DFT results

HgCs (R-3m) by r2SCAN meta-GGA => total magnetic moment per atom 0.00 μB/atom
CaLaCuSi2 (Cmcm) by r2SCAN meta-GGA => crystallographic density D_x 4.41 g cm⁻³, decomposition energy (negative if stable) 29 meV atom⁻¹, cohesive energy per atom 4.49 eV atom⁻¹, D(E_F) 0.53 per eV per atom
GaAs with 10^19 beryllium dopant atoms per cubic centimetre, synthesized at 1000 °C with the anion share set to 0.4 by our DFT code (r²SCAN) => log₁₀ of the free-hole density n_h in cm⁻³ 19.00, common logarithm of the compensating charge per cubic centimetre 13.02, log₁₀(solubility/cm⁻³) 20.65, supersaturation (μ − μ_sat) -0.918 eV
Si with 1×10¹⁷ cm⁻³ Al at +0.6% strain by VASP (PBEsol) (remark: the next with an even envelope) => level spacing ΔE (ground to next level) 28.7 meV
LiCaH3 (R-3c) by r2SCAN meta-GGA => calculated band gap 3.04 eV
Zr3Si5–Si junction (Be fraction 1/3 in atomic layer 2, doping density N = 3 × 10²⁰ cm⁻³) by our DFT code (r²SCAN) => electron Schottky barrier 0.680 eV, depth of the Fermi energy within the bands of the slab itself 0.00 eV, log₁₀ ρ_c,p -9.09 Ω cm²
InSbO4(110) (P-421m), against: Si by r²SCAN+rVV10 => VBM depth below vacuum (semi-local functional) 8.06 eV, semilocal electron affinity χ = E_vac − E_C 6.53 eV
MgZrAs2 (I41/amd) by r2SCAN meta-GGA => crystallographic density D_x 5.29 g cm⁻³, decomposition energy (negative if stable) 51 meV atom⁻¹, cohesive energy per atom 4.25 eV atom⁻¹, D(E_F) 0.09 per eV per atom
Cu2O doped to 10^18 cm⁻³ with nitrogen and grown at 700 °C in 10^0 bar of hydrogen with the anion chemical potential a fraction 1 of the way from the anion-poor to the anion-rich limit by our DFT code (r²SCAN) (remark: hydrogen from H2 or its compound with the anion, whichever gives it the lower chemical potential) => log₁₀ of the free-hole density n_h in cm⁻³ 19.39, common logarithm of the compensating charge per cubic centimetre 14.71, supersaturation (μ − μ_sat) 0.403 eV
antiperovskite AuCa3N by r²SCAN+rVV10 => crystallographic density D_x 5.02 g cm⁻³, decomposition energy (negative if stable) 31 meV atom⁻¹, cohesive energy per atom 3.90 eV atom⁻¹, D(E_F) 0.48 per eV per atom
CsTlO (C2/m) by r²SCAN+rVV10 => volume per atom 27.4 A^3/atom
Ru2Sc4CsTe(001) (P4/nmm), another termination by DFT (PBE) => surface energy per unit area 0.29 J m⁻²
AlNa3Rb2O4 (C2) by HSE06 hybrid DFT => calculated band gap 4.07 eV
PbFCl-type CaHCl (P4/nmm) by r²SCAN+rVV10 => crystallographic density D_x 2.59 g cm⁻³, decomposition energy (negative if stable) -42 meV atom⁻¹, cohesive energy per atom 3.76 eV atom⁻¹ [lab value: density 2.45 g/cm³ (PbClF type, 298 K)]
TcCuO4 (Fd-3m) by r2SCAN meta-GGA => formation energy from the elements -1.24 eV atom⁻¹
Sr8PN3I4 (R-3m), Te_{I} center by the study of a defect (r²SCAN, against HSE06's band edges, with one trapped carrier's self-interaction removed) => defect formation enthalpy at mid-gap E_F under the growth conditions most favourable to the defect 0.78 eV, defect emission peak energy 1.46 eV, classical capture barrier 1.06 eV
CaBeSi (I41md) by r2SCAN meta-GGA => crystallographic density D_x 2.28 g cm⁻³, decomposition energy (negative if stable) 104 meV atom⁻¹, cohesive energy per atom 3.84 eV atom⁻¹, D(E_F) 0.33 per eV per atom
ZnCuAgCl4 (Pc) by r2SCAN meta-GGA => crystallographic density D_x 3.73 g cm⁻³, decomposition energy (negative if stable) 25 meV atom⁻¹, cohesive energy per atom 2.82 eV atom⁻¹
Ir3Lu5(11-22) (P63/mcm) by r2SCAN meta-GGA => surface energy per unit area 1.23 J m⁻²
RhB3S3 (Cm) by r2SCAN meta-GGA => elastic shear modulus 125 GPa, tensile modulus 296 GPa
AuBaGe3(100) (I4mm) by r²SCAN+rVV10 => surface energy per unit area 0.87 J m⁻²
NiCaSiH(001) (Pnma), ISPIN = 1 by r²SCAN+rVV10 => surface energy per unit area 1.06 J m⁻²
WSe2, doped with 10^20.64 cm⁻³ Ta, grown at 900 °C with anion share 0.6 by VASP (PBEsol with hybrid band edges) (remark: an upper limit) => common logarithm of the compensating charge per cubic centimetre 12
TiC/(AlN)_13/GaN stack with ε = −1% and In at channel plane 2 by our DFT code (LDA) (remark: planes in order from the GaN) => two-dimensional carrier density n_2D 21.2 10¹²/cm², averaged barrier height φ_avg 2.33 eV, minimum nitride-plane buckling 0.56 angstrom, depth of the confined electron gas 3.46 angstrom, sub-band splitting 0.947 eV